Calculated properties

Ta4LaO12 [Im-3m, #229] was studied in Meep, on r²SCAN, where its wire-grid PER at 248 nm equals 21.3 dB and its wire-grid polarizer transmittance at 248 nm equals 52 %. Within Meep, on r²SCAN+U with the gap of HSE06, CuCr2O4 [I41/amd] is found to have a wire-grid PER at 248 nm of 4.7 dB and a wire-grid polarizer transmittance at 248 nm of 84 %. Within Meep, on r²SCAN with the gap of G0W0@r²SCAN, ZnCd2MgTe4 [I-4, #82] (gap: G0W0, wavelength: 248, period: 100, width: 30, height: 150) is found to have a wire-grid PER at 248 nm of 40.7 dB and a wire-grid polarizer transmittance at 248 nm of 35 %. WFeNdNaO6 [P21, #4] was studied in Meep, on r²SCAN+U with the gap of HSE06, where its wire-grid PER at 248 nm equals 12.5 dB and its wire-grid polarizer transmittance at 248 nm equals 64 %. V3Ru2NaO12 [P-1, #2] was studied in Meep, on r²SCAN+U with the gap of HSE06, where its wire-grid PER at 248 nm equals 21.1 dB and its wire-grid polarizer transmittance at 248 nm equals 50 %. IrLuSr3O6 [R-3c, #167] was studied in Meep, on r²SCAN with the gap of HSE06, where its wire-grid PER at 248 nm equals 5.9 dB and its wire-grid polarizer transmittance at 248 nm equals 79 %. Ba2LuIrO6 [Fm-3m] was studied in Meep, on r²SCAN, where its wire-grid PER at 248 nm equals 4.6 dB and its wire-grid polarizer transmittance at 248 nm equals 85 %. MnY6Te2 [P-62m, #189] was studied in Meep, on r²SCAN, where its wire-grid PER at 248 nm equals 26.2 dB and its wire-grid polarizer transmittance at 248 nm equals 44 %. SnCoSc [Pnma, #62] was studied in Meep, on r²SCAN, where its wire-grid PER at 248 nm equals 30.9 dB and its wire-grid polarizer transmittance at 248 nm equals 45 %. Within an index that was given by hand, GdIrSi3 [I4mm] (gap: HSE06, wavelength: 248, period: 100, width: 30, height: 150) (remark: with an index that was given by hand) is found to have a wire-grid PER at 248 nm of 25.3 dB, a wire-grid polarizer transmittance at 248 nm of 55 %, a Re(ñ) of the film at 248 nm of 1.34 and an optical constant k of the film at 248 nm of 2.95. Within Meep, on r²SCAN, Rh7Ge [Cmmm, #65] is found to have a wire-grid PER at 248 nm of 21.9 dB and a wire-grid polarizer transmittance at 248 nm of 50 %. Fe13Pt3 [Amm2] was studied in Meep, on r²SCAN, where its wire-grid PER at 248 nm equals 21.4 dB and its wire-grid polarizer transmittance at 248 nm equals 46 %.